Computed values

Task: estimate the DFT-r2SCAN result for a free-standing 3.1 nm thick (110) film of ScAl (Pm-3m) (13 atomic layers, 300 K, current along [001], by projection on atomic spheres).
Answer: G_layer/G_total (ballistic, layer 7 from the top, Al/Sc) 7.3 %

Task: estimate the DFT-r2SCAN result for an isolated 1.46 nm thick (110) slab of cubic Al₂Pt (Fm3̄m, cubic) (7 atomic layers, 300 K, current along [1-10], by projection on atomic spheres).
Answer: G_layer/G_total (ballistic, layer 1 from the top, Al/Pt) 14.7 %, G_layer/G_total (ballistic, layer 2 from the top, Al/Pt) 14.1 %, G_layer/G_total (ballistic, layer 3 from the top, Al/Pt) 14.2 % and G_layer/G_total (ballistic, layer 4 from the top, Al/Pt) 14.0 %

Q: What does DFT-r2SCAN give for an isolated 1.09 nm thick (112) slab of tetragonal NbP (I4₁md, tetragonal) (10 atomic layers, unlike faces with the top one Nb-terminated, with 3.4 F atoms/nm² adsorbed in an ordered layer on the top face, 300 K, current along [1-10], by projection on atomic spheres) (remark: magnetic here, unlike the bulk, perhaps spuriously; functionals differ widely on its moments)?
A: The proportion of the total ballistic conductance G_bal in atomic plane 6 from the top (a plane of phosphorus) is 0.7 %, the proportion of the total ballistic conductance G_bal in atomic plane 7 from the top (a plane of niobium) is 10.6 %, the proportion of the total ballistic conductance G_bal in atomic plane 8 from the top (a plane of phosphorus) is 0.7 %, the proportion of the total ballistic conductance G_bal in atomic plane 9 from the top (a plane of niobium) is 30.3 % and the proportion of the total ballistic conductance G_bal in atomic plane 10 from the top (a plane of phosphorus) is 1.8 %.

Task: estimate the DFT-r2SCAN result for an isolated 1.89 nm thick (110) slab of orthorhombic HfSi₂ (Cmcm, orthorhombic) (32 atomic layers, both faces Si-terminated and cut 0.38 Å above the next Si layer, 300 K, current along [001], by projection on atomic spheres).
Answer: proportion of the total ballistic conductance G_bal in atomic plane 1 from the top (a plane of silicon) 4.6 %, proportion of the total ballistic conductance G_bal in atomic plane 2 from the top (a plane of silicon) 3.3 %, proportion of the total ballistic conductance G_bal in atomic plane 3 from the top (a plane of silicon) 3.4 %, proportion of the total ballistic conductance G_bal in atomic plane 4 from the top (a plane of hafnium) 8.0 %, proportion of the total ballistic conductance G_bal in atomic plane 5 from the top (a plane of hafnium) 7.7 % and proportion of the total ballistic conductance G_bal in atomic plane 6 from the top (a plane of silicon) 1.4 %

Task: estimate the DFT-PBEsol result for an isolated 1.73 nm thick (100) slab of cubic Ni (Fm3̄m, cubic) (10 atomic layers, 300 K, current along [011], by projection on atomic spheres) (remark: a lower magnetic state may have been missed).
Answer: proportion of the total ballistic conductance G_bal in atomic plane 1, counting from the top 9.8 %, proportion of the total ballistic conductance G_bal in atomic plane 2, counting from the top 9.7 %, proportion of the total ballistic conductance G_bal in atomic plane 3, counting from the top 9.9 %, proportion of the total ballistic conductance G_bal in atomic plane 4, counting from the top 10.4 % and proportion of the total ballistic conductance G_bal in atomic plane 5, counting from the top 10.2 %

Task: estimate the DFT-r2SCAN result for an isolated 1.28 nm thick (0001) slab of hexagonal CW (P6̄m2, hexagonal) (9 atomic layers, both faces W-terminated, with 6.8 F atoms/nm² adsorbed in an ordered layer on the top face, 300 K, current along [11-20], by projection on atomic spheres).
Answer: proportion of the total ballistic conductance G_bal in atomic plane 6 from the top (a plane of carbon) 0.4 %, proportion of the total ballistic conductance G_bal in atomic plane 7 from the top (a plane of tungsten) 11.2 %, proportion of the total ballistic conductance G_bal in atomic plane 8 from the top (a plane of carbon) 3.1 % and proportion of the total ballistic conductance G_bal in atomic plane 9 from the top (a plane of tungsten) 30.5 %

Q: What does DFT-r2SCAN give for a free-standing 1.3 nm thick (110) film of Al3Sc (Pm-3m) (9 atomic layers, both faces Al-terminated, with 4.2 F atoms/nm² adsorbed in an ordered layer on the top face, 300 K, current along [001], by projection on atomic spheres)?
A: The G_ads/G_total (ballistic, adsorbed F) is 1.2 %, the proportion of the total ballistic conductance G_bal in atomic plane 1 from the top (a plane of aluminum) is 5.3 %, the G_layer/G_total (ballistic, layer 2 from the top, Al/Sc) is 19.7 %, the proportion of the total ballistic conductance G_bal in atomic plane 3 from the top (a plane of aluminum) is 3.8 %, the G_layer/G_total (ballistic, layer 4 from the top, Al/Sc) is 13.4 % and the proportion of the total ballistic conductance G_bal in atomic plane 5 from the top (a plane of aluminum) is 4.9 %.